DFT results

r²SCAN gives a substitutional fluorine impurity (F_O) in amorphous In-Ga-Zn-O of composition In:Ga:Zn = 10:1:1 (charge -1, as a fluoride ion, with two electrons trapped near it, with F bonded to Zn at 1.99 Å, In at 2.22 Å, In at 2.40 Å) (remark: a learned potential made the glass; in a larger cell the conduction band may take its electrons) a highest harmonic wavenumber of the defect's atoms, with the host held of 344 cm-1 and a Bader charge of that F of -0.82 e.
r²SCAN on r²SCAN+rVV10 geometries gives the reaction Si-O + H2O → Si-OH + H-O of one molecule with one Si-O bond in fluorinated silicate glass (SiOF) containing 7 at.% F (Si36F8O68 cell) (attack on Si bonded to 4 O, cleaving one typical 1.62 Å bond to O that bridges 2 Si at 135°) (remark: the same calculation in r2SCAN+rVV10 missed its lab check on reaction energies; the glass is a bond-switching model) a reaction energy (from the free gas and the empty glass, negative if favourable) of 0.55 eV.
PBEsol gives diffusion of the Sc self-interstitial along the coincidence interface of Al3Sc(111) with Ta-terminated WC-type TaN(0001) (matched at 1:4 surface cells, rotated by 0°, TaN strained by -1.6% and -1.6%) (remark: the same calculation in r2SCAN missed its lab check; an idealized interface; the defect's lowest form includes an antisite, and might come apart; a path might leave an antisite behind; may depend on the cell's width) a migration barrier (along [10-1]) of 1.14 eV, a migration barrier (along [-12-1]) of 1.14 eV, a migration barrier in the easiest direction minus the bulk's of 0.32 eV and a migration barrier in the easiest direction minus the bulk's, plus the segregation energy of -0.22 eV.
PBE0-D3(BJ)//ωB97X-D3(BJ) gives the gas-phase ion-pair formation e⁻ + CrOBr3 → CrOBr2⁺ + Br⁻ + e⁻ (remark: not checked against measurements) a thermochemical threshold energy at 0 K of 8.49 eV.
DD-RSH-CAM gives B on O's site in alpha-quartz GeO2 (space group P3121) a distance from the B atom to its nearest neighbour, Ge (charge -3) of 1.88 Å and a displacement of the B atom from the lattice site (charge -3) of 0.36 Å.
r²SCAN ΔSCF on r²SCAN+rVV10 geometries gives a surface Hf atom (bonded to 6 O, and to 2 F of the adsorbate; 2.0 Å below the adsorbate-free surface's top heavy atom) beside the adsorbed product of the step O-MoF5* + H2O → O-MoF4(OH)* + HF (earlier: MoF6 binds at O-H and loses F as HF) on hydroxylated m-HfO2(-111) slab with 2.3 singly coordinated and 2.3 bridge-bonded OH groups per nm² of surface (at a coverage of 0.76/nm²) (remark: its lab check passed, but had no case like this; its calibration, in a metal, may not carry over; the product may have lower forms; less sure for a transition metal in a compound) a core-level Hf 4f7/2 binding energy (from the vacuum level of the adsorbate-free surface, calibrated to one measured line) of 21.70 eV.
r²SCAN gives the P_O defect in bixbyite indium(III) oxide (total magnetic moment 1 μB for q = +4 and 0 μB for q = +3) (remark: it has rearranged away from the named sites; one charge is never the lowest (negative U); the host also self-traps holes; such barriers missed their lab check, and real ones can be far lower) a classical capture barrier from the configuration-coordinate curves (hole capture at charge +3) of 0.00 eV and a Marcus capture barrier (hole capture at charge +3) of 0.00 eV.
scalar-relativistic r²SCAN predicts that the isolated neutral Zr–Xe diatomic system (lowest electronic state obtained, classical binary collision, repulsive part of the potential only, energy in the centre-of-mass frame) (remark: not checked against measurements) has a momentum-transfer cross section (at 100 eV) of 5.98 Å², a momentum-transfer cross section (at 300 eV) of 3.63 Å², a momentum-transfer cross section (at 1000 eV) of 1.93 Å² and a momentum-transfer cross section (at 3000 eV) of 1.03 Å².